Simulation summary

## SiO2/Si(111) interface, Si dangling bond (backed by three Si, a centre of the Pb family) (charge 0; spin moment 1 μB; 0.8 Å into the Si from the interface; nearest its centre are Si at 0.0 Å, Si at 2.3 Å and Si at 2.3 Å) in a stack
PBEsol on HSE06 geometries results
remark: atoms' shifts narrowly missed their lab check; one small model of the interface
defect-induced initial-state Si 2p core-level shift for one atom 0.0 Å from the defect center: 0.15 eV
initial-state contribution to the defect-induced Si 2p binding-energy shift ΔE_B, averaged over 3 atoms at a distance of 2.3 Å from the defect center: 0.03 eV
defect-induced initial-state Si 2p core-level shift for one atom 3.7 Å from the defect center: 0.01 eV
initial-state contribution to the defect-induced Si 2p binding-energy shift ΔE_B, averaged over 5 atoms at a distance of 3.8 Å from the defect center: 0.00 eV
initial-state contribution to the defect-induced Si 2p binding-energy shift ΔE_B, averaged over 2 atoms at a distance of 3.9 Å from the defect center: 0.00 eV
defect-induced initial-state O 1s core-level shift for one atom 3.9 Å from the defect center: -0.01 eV

## La-incorporated HfO2/SiO2 on Si(001), Si dangling bond (backed by three Si) (charge 0; spin moment 1 μB; 0.7 Å into the Si from the Si/SiO2 interface at the channel's upper face; nearest its centre are Si at 0.0 Å, Si at 2.3 Å and Si at 2.3 Å) in a stack
PBEsol on HSE06 geometries results
remark: atoms' shifts narrowly missed their lab check; one small model of the interface
defect-induced initial-state Si 2p core-level shift for one atom 0.0 Å from the defect center: 0.30 eV
initial-state contribution to the defect-induced Si 2p binding-energy shift ΔE_B, averaged over 2 atoms at a distance of 2.3 Å from the defect center: 0.10 eV
defect-induced initial-state Si 2p core-level shift for one atom 2.4 Å from the defect center: -0.04 eV
defect-induced initial-state O 1s core-level shift for one atom 3.2 Å from the defect center: -0.03 eV
initial-state contribution to the defect-induced Si 2p binding-energy shift ΔE_B, averaged over 2 atoms at a distance of 3.4 Å from the defect center: 0.04 eV
initial-state contribution to the defect-induced O 1s binding-energy shift ΔE_B, averaged over 2 atoms at a distance of 3.5 Å from the defect center: 0.00 eV